Simulation summary

clean TiN(100), trimethoxy(phenyl)silane adsorbed, cell footprint 1.16 nm² by r2SCAN+rVV10 (remark: not checked against measurements; crowded by its periodic images) → adsorption energy for molecular (undissociated) adsorption, negative if favorable -2.49 eV
amorphous Si3N4 with surface densities of 4.3 NH2 and 4.3 NH per nm², dichlorobis(cyclopentadienyl)hafnium adsorbed, cell footprint 1.16 nm² by HSE06-D3(BJ)//r2SCAN+rVV10 (remark: not checked against measurements; one patch of a glass that a learned potential made; the reference surface relaxed to a lower form; the slab has a lower form) → adsorption energy for molecular (undissociated) adsorption, negative if favorable -1.12 eV
amorphous SiO2 with 4.1 OH per nm², TiCl4 adsorbed on a full inhibitor layer of bis(dimethylamino)dimethylsilane (bound by SiMe2(NMe2)2 + H* → SiC4H12N* + C2H7N; 2.1 per nm²), 1.45 nm² cell by HSE06-D3(BJ)//r2SCAN+rVV10 (remark: not checked against measurements; one patch of a glass that a learned potential made; the slab has a lower form) → adsorption energy for molecular (undissociated) adsorption, negative if favorable -0.65 eV
clean W(110), 3-hexyne adsorbed, cell footprint 1.13 nm² by rev-vdW-DF2//r2SCAN+rVV10 (remark: this method missed its lab check on desorption) → adsorption energy for molecular (undissociated) adsorption, negative if favorable -4.49 eV